At the r²SCAN level, the orthorhombic NiFe2 (001) surface (Cmcm) (NiFe2-terminated, with NiFe2 beneath) shows an electron work function of 4.5 eV.
According to r²SCAN, the (20-1) surface of Sr3Al2Ge4 (C2/m) (ending in Sr over Ge) has an electron work function of 3.0 eV.
At the r²SCAN level, the (010) surface of CeOs2B2 (Fddd) (ending in B over CeOs2) shows an electron work function of 4.0 eV.
At the r²SCAN level, the orthorhombic GaZn3Ti4 (100) surface (Pmmm) (Zn3Ga-terminated, with 4 Ti beneath) shows an electron work function of 3.8 eV.
At the r²SCAN level, the (101) surface of VPt (P4/mmm) (ending in VPt over VPt) shows an electron work function of 4.7 eV.
According to r²SCAN, the tetragonal PdZrHfMg (100) surface (P4mm) (MgHf-terminated, with ZrPd beneath) has an electron work function of 3.2 eV.
According to r²SCAN+rVV10, the tetragonal BiLa2 (101) surface (I4/mmm) (terminated by half a layer of La, with La and Bi beneath) has an electron work function of 2.8 eV.
At the r²SCAN level, the B19 AuTi (101) surface (Au-terminated, with Au beneath) shows an electron work function of 4.5 eV.
At the r²SCAN level, the orthorhombic Y4CS2 (010) surface (Cmmm) (terminated by half a layer of Y2C, with Y beneath) shows an electron work function of 2.8 eV.
At the r²SCAN level, the tetragonal Mn12Tm (101) surface (I-4m2) (terminated by half a layer of Mn, with TmMn2 beneath) shows an electron work function of 3.9 eV.
At the r²SCAN level, the tetragonal Rh2HoSi2 (101) surface (I4/mmm) (terminated by half a layer of Ho, with Rh beneath) shows an electron work function of 3.6 eV.
At the r²SCAN level, the tetragonal CuAg2GeS4 (110) surface (I-4) (terminated by half a layer of S, with AgCu beneath) shows an electron work function of 5.5 eV.